Nd2Fe3Si2 (space group P21/c)
functional: DFT (PBE)
atomic volume: 19 A^3/atom

AgCu2Ti (space group F-43m)
functional: SevenNet-0 (machine-learned potential)
atomic volume: 15 A^3/atom